Simulation summary

When GaAl$_3$N$_4$ (No. 156) (+1.5% uniaxial strain along [0001], other dimensions held) is calculated with CHGNet 0.3.0 (machine-learned potential), the E(ε) − E(0) is 2.426 meV/atom and the uniaxial stress (tension positive) is 4.639 GPa.
We ran rigid-ion Morse (force field) on post-perovskite MgGeO$_3$ (+2% biaxial strain in the (010) plane) and found that its E(ε) − E(0) is 11.18 meV/atom and its average in-plane stress (σ$_{xx}$ + σ$_{yy}$)/2 (tensile > 0) is 9.200 GPa.
When Ti$_3$Sn (No. 221) (+1.6% biaxial strain in the (001) plane, other dimensions held) is calculated with PET-OMat-S (machine-learned potential), the E(ε) − E(0) is 4.290 meV/atom and the average in-plane stress (σ$_{xx}$ + σ$_{yy}$)/2 (tensile > 0) is 2.753 GPa.
When InSb (+1% uniaxial strain along [110]) is calculated with LAK, the E(ε) − E(0) is 0.523 meV/atom and the uniaxial stress (tension positive) is 0.550 GPa.
When CdCN$_2$ (No. 166) (-1% biaxial strain in the (0001) plane) is calculated with r2SCAN, the E(ε) − E(0) is 1.120 meV/atom and the average in-plane stress (σ$_{xx}$ + σ$_{yy}$)/2 (tensile > 0) is -1.382 GPa.
We ran r2SCAN on ZrCoAs (No. 216) (+2.4% biaxial strain in the (001) plane, other dimensions held) and found that its E(ε) − E(0) is 21.19 meV/atom and its average in-plane stress (σ$_{xx}$ + σ$_{yy}$)/2 (tensile > 0) is 8.337 GPa.
We ran MS2 on CsRbCaCl4 (I4mm) (+2.4% biaxial strain in the (001) plane, other dimensions held) and found that its E(ε) − E(0) is 6.338 meV/atom and its average in-plane stress (σ$_{xx}$ + σ$_{yy}$)/2 (tensile > 0) is 1.081 GPa.
When α-Ti (No. 194) (+1.2% biaxial strain in the (10-10) plane) is calculated with GFN1-xTB (tight binding), the E(ε) − E(0) is 4.563 meV/atom and the average in-plane stress (σ$_{xx}$ + σ$_{yy}$)/2 (tensile > 0) is 2.765 GPa.